Relaxed structures from a DFT study of these cases:
- La on Si's site with added H near the interface of nitrided SiO2 on the polar faces of 4H-SiC
- La on Si's site near the interface of nitrided SiO2 on the polar faces of 4H-SiC

They can include metastable forms and reference structures, such as a clean host or a free molecule. Learned potentials proposed many of the starting structures, and made any amorphous part.

A periodic cell (C83H4LaN13O62Si121, charge +3, net moment 1 μB), relaxed in r2SCAN:
284
Lattice="11.0972 0 0 -0.4268 11.089 0 -0.4669 -0.38 26.8402" pbc="T T T"
C 7.979 0.713 0.524
C 3.263 7.265 0.637
C 0.222 7.933 0.64
C 2.012 2.066 0.705
C 6.317 6.522 0.726
C 10.119 2.949 0.777
C 1.203 5.054 0.843
N 5.399 9.583 0.847
N 4.997 1.388 0.903
N 7.081 3.62 0.948
N 8.378 8.796 0.872
N 2.446 10.268 0.928
N 10.537 10.98 0.884
N 4.178 4.285 0.955
N 9.235 5.837 0.988
Si 7.103 10.029 1.221
Si 1.567 0.344 1.339
Si 9.715 1.151 1.281
Si 6.673 1.912 1.319
Si 3.743 2.591 1.336
Si 5.026 7.89 1.267
Si 1.992 8.596 1.319
Si 10.042 9.312 1.272
Si 4.137 10.781 1.338
Si 0.75 3.33 1.407
Si 8.763 4.141 1.401
Si 5.824 4.778 1.411
Si 2.929 5.496 1.408
Si -0.168 6.24 1.44
Si 8.046 7.093 1.386
C 1.572 0.385 3.233
C 9.678 1.141 3.192
C 6.703 1.867 3.215
C 3.705 2.599 3.237
C 4.979 7.78 3.172
C 1.993 8.499 3.202
C 10.125 9.24 3.188
C 7.123 10.035 3.16
C 4.138 10.744 3.229
C 0.735 3.34 3.277
C 8.819 4.098 3.273
C 5.844 4.84 3.278
C 2.873 5.569 3.273
C -0.128 6.293 3.289
C 7.966 7.065 3.258
Si 6.273 0.154 3.847
Si 6.693 8.309 3.835
Si 3.708 9.023 3.845
Si 0.716 9.753 3.849
Si 8.828 10.499 3.815
Si 3.282 0.88 3.865
Si 0.291 1.612 3.861
Si 8.397 2.364 3.858
Si 5.419 3.1 3.866
Si 2.445 3.834 3.887
Si 10.534 4.568 3.892
Si 7.544 5.335 3.895
Si 4.571 6.068 3.883
Si 1.582 6.785 3.88
Si 9.682 7.538 3.877
C 6.683 8.287 5.749
C 8.829 10.485 5.731
C 6.276 0.148 5.752
C 3.288 0.881 5.764
C 0.293 1.612 5.763
C 8.401 2.363 5.758
C 5.429 3.108 5.755
C 2.442 3.842 5.772
C 10.533 4.58 5.772
C 7.543 5.335 5.78
C 4.567 6.072 5.779
C 1.576 6.791 5.774
C 9.677 7.534 5.765
C 3.705 9.012 5.753
C 0.722 9.74 5.75
Si 1.584 0.378 6.367
Si 9.675 1.123 6.352
Si 6.693 1.875 6.375
Si 3.732 2.612 6.368
Si 0.726 3.353 6.359
Si 8.819 4.099 6.371
Si 5.842 4.834 6.397
Si 2.865 5.567 6.397
Si -0.137 6.306 6.388
Si 7.968 7.054 6.393
Si 4.984 7.79 6.398
Si 2 8.509 6.384
Si 10.107 9.25 6.365
Si 7.119 10 6.369
Si 4.145 10.74 6.373
C 3.745 2.62 8.242
C 0.723 3.363 8.234
C 1.589 0.378 8.277
C 9.668 1.125 8.259
C 6.682 1.882 8.277
C 8.81 4.108 8.255
C 5.84 4.834 8.297
C 2.864 5.565 8.294
C -0.142 6.313 8.282
C 7.969 7.054 8.298
C 4.982 7.786 8.304
C 1.996 8.502 8.284
C 10.107 9.243 8.254
C 7.116 9.99 8.276
C 4.154 10.739 8.275
Si 2.039 2.14 8.816
Si 10.1 2.889 8.792
Si -0.556 10.954 8.845
Si 7.921 0.628 8.854
Si 4.979 1.38 8.913
Si 7.119 3.607 8.916
Si 4.14 4.335 8.931
Si 1.151 5.098 8.889
Si 9.254 5.819 8.919
Si 6.263 6.556 8.934
Si 3.279 7.282 8.94
Si 0.284 8.028 8.923
Si 8.405 8.773 8.921
Si 5.413 9.499 8.932
Si 2.457 10.217 8.872
C 2.105 2.324 10.608
C 10.082 2.869 10.675
C 2.635 10.034 10.735
C 10.361 10.91 10.681
C 7.888 0.642 10.793
C 4.972 1.384 10.842
C 7.128 3.609 10.827
C 1.137 5.126 10.786
C 9.256 5.804 10.835
C 6.265 6.558 10.839
C 8.385 8.76 10.835
Si 9.614 1.125 10.88
C 4.164 4.365 10.86
C 3.276 7.265 10.864
C 0.263 8.037 10.854
C 5.429 9.485 10.86
Si 0.722 3.362 11.194
Si 8.843 4.074 11.447
Si 7.97 7.042 11.449
Si 6.674 1.908 11.463
Si 3.729 2.659 11.465
Si 5.868 4.847 11.486
Si 2.837 5.544 11.5
Si -0.147 6.297 11.497
Si 4.98 7.755 11.51
Si 1.965 8.445 11.515
Si 10.069 9.263 11.471
Si 7.126 9.996 11.476
Si 4.203 10.744 11.506
La 1.606 0.482 11.92
H 10.141 1.333 12.623
C 0.74 3.189 12.957
C 6.697 1.895 13.339
C 7.996 7.07 13.317
C 3.665 2.592 13.433
C 8.907 4.054 13.375
C 5.898 4.841 13.396
C 2.821 5.522 13.428
C -0.129 6.255 13.442
C 4.961 7.739 13.431
C 1.946 8.531 13.414
C 10.137 9.34 13.428
C 7.118 10.034 13.369
C 4.099 10.741 13.429
C 9.794 1.194 13.662
Si 2.227 3.773 13.923
Si -0.368 4.402 13.915
Si 7.652 5.343 13.944
Si 6.269 0.184 14.011
Si 8.396 2.394 14.019
Si 5.439 3.145 14.035
Si 9.674 7.579 13.997
Si 6.695 8.273 13.997
Si 3.674 8.982 13.989
Si 8.81 10.527 14.045
Si 4.552 5.974 14.075
Si 1.552 6.727 14.124
C 1.565 0.453 14.33
Si 3.385 0.92 14.302
Si 0.374 1.91 14.336
Si 0.698 9.704 14.319
C 0.788 3.508 15.293
H 6.707 8.275 15.476
O 7.92 5.441 15.555
O 3.461 8.901 15.605
N 6.367 0.428 15.746
O 8.402 2.204 15.651
O 4.539 5.688 15.705
N 9.5 7.747 15.707
O 8.574 10.703 15.671
N 5.461 3.153 15.784
O 3.781 1.029 15.864
N 1.618 6.72 15.898
N 0.738 9.295 15.994
Si 7.977 0.747 16.285
Si 5.224 1.542 16.428
H 0.816 3.589 16.377
Si 2.163 8.322 16.403
Si 8.961 6.287 16.467
O 10.322 5.393 16.709
Si 5.018 4.53 16.773
Si 10.444 8.685 16.831
Si 0.587 6.166 17.228
O 3.905 3.924 17.824
O 6.109 5.209 17.753
O 8.221 6.765 17.782
O -0.002 7.573 17.814
O 7.957 0.872 17.85
O 2.665 8.235 17.902
O 9.72 9.619 17.919
O 5.117 1.633 18.034
O 1.154 5.559 18.634
Si 6.875 6.369 18.58
O 5.973 7.705 18.719
O 0.328 0.591 18.812
Si 4.046 2.62 18.806
O 2.616 1.887 18.93
O 2.084 10.322 19.313
Si 10.027 10.455 19.273
Si 7.644 0.401 19.365
Si 2.508 8.769 19.417
O 6.056 10.351 19.39
Si 1.782 0.664 19.542
Si 5.565 8.844 19.8
O 9.046 -0.194 19.864
O 7.439 5.817 19.975
O 10.154 6.194 20.145
Si 0.693 6.309 20.054
O 1.461 7.758 20.139
O 3.978 8.764 20.073
O 7.409 1.757 20.2
O 4.599 2.92 20.277
O -0.352 9.771 20.587
Si 8.81 5.533 20.795
O 8.927 3.912 20.931
O 1.492 0.803 21.144
O 6.286 8.432 21.179
Si 7.922 2.727 21.405
O 1.207 5.565 21.405
Si 5.122 2.652 21.782
Si 0.242 10.656 21.835
O 6.55 3.393 21.977
O 5.393 1.088 22.143
O 8.586 6.197 22.244
O 7.602 10.446 22.195
O 8.672 1.852 22.546
Si 6.618 9.221 22.534
O 10.559 0.066 22.763
O 3.983 3.144 22.8
O 1.276 9.883 22.817
Si 9.006 0.338 23.015
Si 1.304 5.761 22.997
O 5.288 9.814 23.229
O 2.357 6.919 23.42
Si 5.267 0.244 23.517
Si 7.734 6.651 23.513
O 7.329 8.2 23.525
O 1.826 4.385 23.635
O 6.407 5.73 23.669
O -0.088 6.15 23.718
O 3.718 0.223 23.907
Si 3.19 3.67 24.085
Si 2.032 10.358 24.172
O 8.669 0.027 24.591
O 6.152 0.867 24.749
O 4.581 7.324 24.726
O 4.208 4.692 24.83
Si 5.303 5.871 24.82
O 8.645 6.559 24.835
Si 2.989 7.538 24.753
O 2.547 9.052 24.963
O 1.491 0.127 25.135
O 2.663 2.53 25.106
Si 10.132 6.052 25.061
O -0.055 2.17 25.191
O 8.256 2.392 25.339
Si 7.607 0.878 25.481
O 9.99 4.482 25.455
Si 1.415 1.654 25.666
Si 9.729 2.919 25.791
O 2.519 6.69 26.109
O -0.257 7.173 26.097
O 6.147 5.901 26.203
H 0.785 4.666 26.593

A periodic cell (C83H4LaN13O62Si121, charge +4), relaxed in r2SCAN:
284
Lattice="11.0972 0 0 -0.4268 11.089 0 -0.4669 -0.38 26.8402" pbc="T T T"
C 7.977 0.716 0.518
C 3.257 7.26 0.622
C 0.227 7.926 0.625
C 2.01 2.067 0.702
C 6.312 6.521 0.718
C 10.116 2.951 0.771
C 1.2 5.052 0.839
N 5.397 9.587 0.845
N 4.994 1.389 0.9
N 7.077 3.621 0.945
N 8.38 8.798 0.873
N 2.446 10.273 0.926
N 10.536 10.982 0.883
N 4.174 4.285 0.954
N 9.23 5.838 0.987
Si 7.101 10.036 1.212
Si 1.565 0.349 1.331
Si 9.71 1.155 1.271
Si 6.671 1.913 1.31
Si 3.739 2.59 1.329
Si 5.024 7.899 1.262
Si 1.994 8.607 1.314
Si 10.04 9.32 1.267
Si 4.136 10.786 1.332
Si 0.747 3.329 1.399
Si 8.76 4.14 1.394
Si 5.819 4.775 1.406
Si 2.925 5.493 1.403
Si -0.171 6.235 1.434
Si 8.047 7.096 1.382
C 1.573 0.385 3.229
C 9.678 1.14 3.185
C 6.702 1.866 3.21
C 3.704 2.598 3.234
C 4.976 7.779 3.165
C 1.994 8.496 3.193
C 10.126 9.237 3.184
C 7.122 10.034 3.154
C 4.137 10.745 3.226
C 0.734 3.34 3.273
C 8.817 4.097 3.268
C 5.841 4.839 3.275
C 2.87 5.568 3.27
C -0.13 6.292 3.284
C 7.961 7.064 3.256
Si 6.27 0.157 3.846
Si 6.691 8.312 3.836
Si 3.707 9.029 3.848
Si 0.713 9.759 3.849
Si 8.823 10.504 3.812
Si 3.28 0.882 3.865
Si 0.288 1.614 3.857
Si 8.393 2.366 3.854
Si 5.416 3.1 3.864
Si 2.443 3.833 3.885
Si 10.531 4.566 3.889
Si 7.541 5.333 3.892
Si 4.567 6.067 3.882
Si 1.578 6.785 3.879
Si 9.68 7.537 3.876
C 6.68 8.285 5.747
C 0.722 9.738 5.749
C 8.828 10.482 5.725
C 6.275 0.146 5.75
C 3.288 0.88 5.762
C 0.292 1.611 5.757
C 8.401 2.361 5.753
C 5.429 3.106 5.752
C 2.442 3.841 5.769
C 10.532 4.579 5.769
C 7.542 5.332 5.777
C 4.567 6.071 5.777
C 1.575 6.791 5.773
C 9.674 7.531 5.762
C 3.703 9.011 5.752
Si 1.585 0.378 6.368
Si 9.675 1.12 6.35
Si 6.694 1.872 6.376
Si 3.734 2.61 6.367
Si 0.727 3.351 6.356
Si 8.819 4.095 6.371
Si 5.842 4.83 6.398
Si 2.865 5.565 6.398
Si -0.136 6.302 6.39
Si 7.967 7.049 6.394
Si 4.983 7.786 6.402
Si 2.001 8.508 6.393
Si 10.106 9.245 6.366
Si 7.117 9.996 6.371
Si 4.144 10.737 6.382
C 3.745 2.619 8.241
C 0.721 3.361 8.231
C 1.588 0.374 8.273
C 9.668 1.121 8.252
C 6.683 1.88 8.276
C 8.81 4.105 8.253
C 5.84 4.831 8.296
C 2.864 5.564 8.292
C -0.142 6.309 8.281
C 7.968 7.05 8.296
C 4.98 7.784 8.303
C 1.996 8.504 8.287
C 10.107 9.24 8.251
C 7.116 9.987 8.275
C 4.152 10.738 8.278
Si 2.04 2.133 8.8
Si 10.098 2.882 8.791
Si -0.556 10.951 8.84
Si 7.924 0.624 8.855
Si 4.982 1.375 8.917
Si 7.12 3.604 8.919
Si 4.141 4.334 8.93
Si 1.154 5.095 8.888
Si 9.255 5.814 8.922
Si 6.263 6.553 8.935
Si 3.278 7.282 8.948
Si 0.287 8.024 8.927
Si 8.405 8.769 8.921
Si 5.41 9.496 8.94
Si 2.458 10.214 8.91
C 2.105 2.317 10.602
C 10.082 2.861 10.674
C 10.378 10.911 10.68
C 7.893 0.635 10.792
C 4.977 1.376 10.841
C 7.13 3.604 10.827
C 1.144 5.116 10.786
C 9.26 5.799 10.834
C 6.264 6.553 10.838
C 8.391 8.762 10.833
C 2.575 10.096 10.755
Si 9.615 1.12 10.904
C 4.156 4.356 10.857
C 3.276 7.261 10.867
C 0.271 8.028 10.852
C 5.43 9.482 10.861
Si 0.709 3.359 11.207
Si 6.675 1.902 11.467
Si 3.746 2.644 11.479
Si 8.841 4.072 11.453
Si 5.869 4.84 11.492
Si 2.84 5.547 11.507
Si -0.144 6.295 11.502
Si 7.974 7.04 11.452
Si 4.978 7.755 11.513
Si 1.978 8.476 11.5
Si 10.083 9.254 11.475
Si 7.122 9.991 11.48
Si 4.173 10.728 11.491
La 1.593 0.506 11.962
H 10.15 1.351 12.626
C 0.74 3.19 12.969
C 6.698 1.893 13.339
C 7.997 7.069 13.316
C 3.664 2.588 13.435
C 8.909 4.053 13.377
C 5.898 4.839 13.396
C 2.822 5.522 13.429
C -0.127 6.255 13.442
C 4.962 7.737 13.432
C 1.949 8.533 13.407
C 10.14 9.339 13.425
C 7.119 10.031 13.369
C 4.098 10.739 13.426
C 9.793 1.194 13.661
Si 2.229 3.776 13.931
Si -0.369 4.407 13.925
Si 7.652 5.343 13.947
Si 6.267 0.181 14.012
Si 8.393 2.395 14.023
Si 5.443 3.143 14.042
Si 9.675 7.58 14
Si 6.695 8.271 14.001
Si 3.674 8.983 13.989
Si 8.81 10.525 14.044
Si 4.553 5.974 14.08
Si 1.555 6.734 14.122
C 1.562 0.449 14.331
Si 3.393 0.913 14.308
Si 0.7 9.694 14.318
Si 0.368 1.913 14.354
C 0.787 3.515 15.301
H 6.709 8.273 15.479
O 7.921 5.443 15.555
O 3.464 8.904 15.605
N 6.367 0.427 15.745
O 8.404 2.203 15.653
O 4.539 5.685 15.706
N 9.5 7.752 15.706
O 8.577 10.705 15.667
N 5.461 3.151 15.786
O 3.78 1.027 15.868
N 1.618 6.728 15.894
N 0.741 9.297 15.993
Si 7.977 0.744 16.289
Si 5.225 1.539 16.435
H 0.816 3.591 16.385
Si 2.171 8.325 16.409
Si 8.96 6.29 16.47
O 10.324 5.398 16.703
Si 5.02 4.53 16.779
Si 10.441 8.69 16.836
Si 0.587 6.17 17.229
O 3.906 3.923 17.824
O 6.113 5.21 17.753
O 8.22 6.77 17.783
O -0.001 7.577 17.812
O 7.957 0.869 17.852
O 2.669 8.231 17.905
O 9.719 9.627 17.918
O 5.119 1.634 18.038
O 1.156 5.56 18.631
Si 6.875 6.372 18.584
O 5.971 7.705 18.72
O 0.328 0.595 18.815
Si 4.046 2.621 18.81
O 2.617 1.887 18.931
O 2.082 10.32 19.307
Si 10.026 10.459 19.276
Si 7.644 0.402 19.37
Si 2.51 8.769 19.421
O 6.056 10.352 19.393
Si 1.784 0.664 19.544
Si 5.565 8.845 19.802
O 9.046 -0.191 19.869
O 7.443 5.82 19.978
O 10.159 6.194 20.146
Si 0.697 6.307 20.054
O 1.463 7.756 20.14
O 3.978 8.766 20.079
O 7.408 1.759 20.202
O 4.599 2.926 20.279
O -0.352 9.769 20.587
Si 8.814 5.534 20.795
O 8.929 3.914 20.934
O 1.498 0.798 21.147
O 6.287 8.432 21.18
Si 7.925 2.729 21.406
O 1.214 5.558 21.401
Si 5.125 2.654 21.781
Si 0.243 10.652 21.834
O 6.553 3.393 21.981
O 5.388 1.088 22.141
O 8.593 6.2 22.246
O 7.599 10.449 22.198
O 8.675 1.854 22.548
Si 6.616 9.223 22.533
O 10.562 0.064 22.765
O 3.989 3.147 22.805
O 1.274 9.877 22.82
Si 9.009 0.34 23.011
Si 1.314 5.759 22.99
O 5.285 9.813 23.231
O 2.369 6.918 23.412
Si 5.263 0.244 23.512
Si 7.738 6.659 23.509
O 7.326 8.204 23.529
O 1.831 4.389 23.643
O 6.414 5.732 23.673
O -0.076 6.156 23.715
O 3.715 0.222 23.913
Si 3.195 3.67 24.086
Si 2.029 10.356 24.171
O 8.674 0.033 24.592
O 6.148 0.87 24.747
O 4.582 7.324 24.742
Si 2.99 7.542 24.744
O 4.212 4.692 24.84
Si 5.305 5.87 24.815
O 8.65 6.569 24.836
Si 10.135 6.052 25.046
O 2.541 9.049 24.97
O 1.489 0.125 25.14
O 2.667 2.531 25.111
O -0.056 2.174 25.188
O 8.25 2.4 25.339
Si 7.604 0.884 25.467
O 9.992 4.488 25.456
Si 1.416 1.655 25.657
Si 9.727 2.922 25.781
O 2.513 6.688 26.106
O -0.252 7.182 26.093
O 6.151 5.909 26.206
H 0.784 4.663 26.589

A periodic cell (C83H4LaN13O62Si121, charge +4), relaxed in r2SCAN:
284
Lattice="11.0972 0 0 -0.4268 11.089 0 -0.4669 -0.38 26.8402" pbc="T T T"
C 7.972 0.713 0.518
C 3.25 7.26 0.628
C 0.22 7.924 0.634
C 2.004 2.064 0.706
C 6.305 6.518 0.726
C 10.11 2.949 0.775
C 1.193 5.05 0.846
N 4.987 1.386 0.906
N 8.372 8.794 0.879
N 5.389 9.584 0.851
N 2.438 10.269 0.931
N 10.528 10.979 0.888
N 7.071 3.619 0.95
N 4.167 4.281 0.963
N 9.223 5.835 0.993
Si 7.093 10.032 1.216
Si 1.558 0.346 1.337
Si 9.703 1.153 1.276
Si 6.664 1.909 1.314
Si 3.732 2.586 1.338
Si 5.016 7.894 1.268
Si 1.985 8.603 1.321
Si 10.032 9.317 1.274
Si 4.128 10.783 1.339
Si 0.74 3.326 1.406
Si 8.753 4.137 1.4
Si 5.812 4.772 1.414
Si 2.917 5.49 1.41
Si -0.179 6.232 1.442
Si 8.04 7.092 1.39
C 1.563 0.382 3.234
C 9.669 1.137 3.19
C 6.693 1.862 3.214
C 3.694 2.594 3.243
C 4.966 7.774 3.171
C 1.984 8.493 3.2
C 10.118 9.233 3.191
C 7.112 10.031 3.158
C 4.127 10.742 3.233
C 0.725 3.337 3.279
C 8.81 4.093 3.274
C 5.834 4.834 3.283
C 2.861 5.564 3.278
C -0.139 6.288 3.292
C 7.953 7.059 3.263
Si 6.682 8.309 3.842
Si 8.813 10.501 3.818
Si 6.261 0.154 3.853
Si 3.268 0.879 3.876
Si 0.279 1.612 3.865
Si 8.383 2.364 3.861
Si 5.406 3.095 3.873
Si 2.432 3.83 3.896
Si 10.522 4.562 3.899
Si 7.533 5.328 3.902
Si 4.558 6.063 3.89
Si 1.569 6.782 3.888
Si 9.671 7.534 3.884
Si 3.697 9.026 3.854
Si 0.703 9.758 3.858
C 8.817 10.478 5.726
C 6.263 0.142 5.756
C 3.272 0.875 5.775
C 0.281 1.608 5.763
C 8.389 2.357 5.755
C 5.416 3.099 5.761
C 2.428 3.837 5.781
C 10.524 4.573 5.779
C 7.536 5.323 5.787
C 4.557 6.064 5.784
C 1.566 6.788 5.781
C 9.666 7.527 5.769
C 6.672 8.28 5.751
C 3.693 9.007 5.756
C 0.711 9.737 5.758
Si 1.567 0.377 6.387
Si 9.664 1.118 6.359
Si 6.686 1.866 6.389
Si 3.72 2.606 6.381
Si 0.714 3.343 6.378
Si 8.815 4.083 6.39
Si 5.834 4.823 6.406
Si 2.854 5.56 6.408
Si -0.145 6.296 6.399
Si 7.958 7.042 6.4
Si 4.975 7.781 6.405
Si 1.991 8.506 6.4
Si 10.094 9.243 6.374
Si 7.108 9.993 6.38
Si 4.132 10.732 6.389
C 9.649 1.118 8.237
C 1.564 0.376 8.301
C 6.676 1.873 8.284
C 3.729 2.614 8.255
C 0.704 3.352 8.255
C 8.811 4.089 8.274
C 5.832 4.825 8.304
C 2.851 5.56 8.303
C -0.15 6.304 8.289
C 7.96 7.042 8.3
C 4.97 7.78 8.303
C 1.985 8.505 8.292
C 10.093 9.238 8.258
C 7.104 9.987 8.278
C 4.133 10.735 8.283
Si 10.919 -0.124 8.85
Si 2.024 2.135 8.832
Si 10.086 2.843 8.849
Si 7.939 0.625 8.886
Si 4.973 1.37 8.918
Si 7.117 3.595 8.926
Si 4.134 4.329 8.935
Si 1.14 5.082 8.903
Si 9.249 5.804 8.926
Si 6.254 6.548 8.935
Si 3.268 7.283 8.946
Si 0.276 8.021 8.927
Si 8.391 8.765 8.916
Si 5.398 9.495 8.935
Si 2.438 10.217 8.922
C 2.087 2.308 10.642
C 10.089 2.825 10.729
C 10.305 10.91 10.681
C 7.883 0.622 10.78
C 4.961 1.371 10.837
C 7.135 3.598 10.836
C 1.137 5.106 10.807
C 9.259 5.798 10.839
C 6.258 6.553 10.839
C 8.377 8.761 10.829
C 2.54 10.108 10.772
C 4.153 4.352 10.862
C 3.267 7.265 10.862
C 0.269 8.021 10.853
C 5.401 9.477 10.851
Si 9.574 1.124 11.325
Si 0.701 3.352 11.256
Si 6.663 1.885 11.447
Si 3.734 2.633 11.482
Si 8.862 4.066 11.453
Si 5.874 4.833 11.491
Si 2.841 5.558 11.486
Si -0.145 6.291 11.505
Si 7.972 7.032 11.454
Si 4.967 7.753 11.507
Si 1.974 8.481 11.499
Si 10.08 9.232 11.472
Si 7.088 9.988 11.457
Si 4.147 10.729 11.484
La 1.481 0.469 11.95
C 0.782 3.217 13.044
C 9.509 1.05 13.186
C 6.669 1.891 13.322
C 8.002 7.061 13.319
C 3.692 2.615 13.445
C 8.938 4.043 13.39
C 5.914 4.843 13.395
C 2.845 5.582 13.408
C 4.95 7.736 13.43
C 1.939 8.556 13.415
C 10.142 9.335 13.416
C 7.06 9.978 13.35
C 4.098 10.739 13.422
C -0.119 6.26 13.454
H 10.512 1.274 13.581
Si 8.385 2.352 13.922
Si 2.332 3.874 13.91
Si 8.742 10.474 13.942
Si 6.267 0.173 14.001
Si 5.464 3.15 14.04
Si -0.342 4.426 13.963
Si 7.671 5.33 13.953
Si 9.676 7.581 14.006
Si 6.675 8.246 13.998
Si 3.669 8.989 13.992
Si 4.575 5.988 14.075
Si 1.556 6.764 14.127
Si 3.43 0.919 14.301
Si 0.693 9.714 14.346
C 1.599 0.466 14.371
Si 0.823 2.087 14.541
C 0.993 3.678 15.405
O 8.547 2.155 15.544
H 6.695 8.248 15.478
O 7.922 5.44 15.563
O 3.459 8.92 15.609
O 8.65 10.71 15.573
N 6.43 0.438 15.729
O 4.541 5.674 15.697
N 9.494 7.752 15.709
N 5.52 3.159 15.786
O 3.848 1.038 15.856
N 1.624 6.74 15.896
N 0.732 9.3 16.01
Si 8.058 0.739 16.23
Si 5.29 1.546 16.43
Si 2.167 8.337 16.413
H 1.122 3.783 16.48
Si 8.965 6.288 16.47
O 10.335 5.397 16.685
Si 5.044 4.53 16.774
Si 10.431 8.693 16.837
Si 0.59 6.182 17.228
O 8.034 0.882 17.797
O 3.923 3.911 17.804
O 6.12 5.22 17.756
O 8.241 6.758 17.793
O -0.012 7.58 17.816
O 2.671 8.227 17.906
O 9.699 9.63 17.915
O 5.167 1.639 18.034
O 1.156 5.568 18.629
Si 6.884 6.382 18.584
O 5.987 7.721 18.693
O 0.348 0.589 18.782
Si 4.068 2.611 18.794
O 2.64 1.871 18.888
Si 7.67 0.427 19.317
O 2.095 10.319 19.305
O 6.088 10.369 19.332
Si 10.033 10.47 19.264
Si 2.526 8.77 19.42
Si 1.798 0.663 19.522
Si 5.589 8.87 19.768
O 9.063 -0.151 19.858
O 7.44 5.842 19.987
O 7.412 1.781 20.149
O 10.162 6.208 20.148
Si 0.701 6.316 20.056
O 1.479 7.76 20.144
O 4.003 8.785 20.057
O 4.588 2.919 20.273
O -0.348 9.785 20.577
Si 8.817 5.54 20.792
O 8.932 3.918 20.903
O 1.504 0.815 21.122
O 6.312 8.459 21.145
Si 7.924 2.736 21.371
O 1.211 5.563 21.403
Si 5.126 2.656 21.774
Si 0.251 10.674 21.821
O 6.554 3.4 21.949
O 5.4 1.093 22.132
O 7.624 10.447 22.188
O 8.598 6.179 22.255
O 8.664 1.86 22.519
Si 6.631 9.229 22.513
O 10.574 0.097 22.751
O 3.998 3.148 22.807
O 1.279 9.896 22.806
Si 9.016 0.355 22.998
Si 1.313 5.758 22.993
O 5.298 9.816 23.209
O 2.37 6.914 23.416
Si 5.271 0.243 23.502
Si 7.737 6.652 23.509
O 7.325 8.196 23.505
O 1.832 4.383 23.634
O 6.412 5.728 23.679
O -0.074 6.154 23.723
O 3.724 0.221 23.903
Si 3.196 3.669 24.086
Si 2.033 10.363 24.163
O 8.681 0.046 24.579
O 6.152 0.866 24.741
O 4.581 7.326 24.748
Si 2.988 7.543 24.748
O 4.207 4.694 24.842
Si 5.303 5.871 24.821
O 8.649 6.575 24.837
O 2.538 9.052 24.959
O 1.494 0.129 25.134
O 2.666 2.532 25.111
Si 10.132 6.053 25.052
O -0.057 2.177 25.193
O 8.248 2.403 25.338
Si 7.607 0.884 25.464
O 9.987 4.49 25.461
Si 1.415 1.656 25.66
Si 9.725 2.923 25.786
O 2.507 6.693 26.11
O -0.258 7.182 26.101
O 6.146 5.906 26.213
H 0.776 4.662 26.595
